DFT results

MnGeO4 in Cmmm, No. 65, (110) surface plane, outermost layer O, subsurface Ge and, on the other side, outermost layer O, subsurface Mn / r2SCAN+U / γ_avg: 1.32 J m⁻² / occupied surface-state energy referenced to the valence band top: 0.30 eV / mean direction-averaged surface stress (tensile positive): 1.8 N/m
Ti3Zn2O8 in C2/m, No. 12, (110) surface plane, outermost layer O, subsurface O and Zn, from the bulk band edges / r²SCAN / E_vac − E_VBM: 6.94 eV
SnIn2ZnP4 in I-42m, No. 121, vacancy on the P sublattice, at the chemical potential limit most favorable to the defect / r2SCAN with HSE06 band edges / energy of defect formation with the Fermi level at the gap centre: 1.78 eV
CrCs2O4 in Pnma, No. 62, (101) surface plane, outermost layer 2 O, subsurface Cs, from the bulk band edges / HSE / E_vac − E_VBM: 6.84 eV